First-principles data

| compound | symmetry | theory | calculated least direct gap [eV] |
|---|---|---|---|
| Be1 Ge1 O4 Pb1 | No. 8 | HSE06 | 5.23 |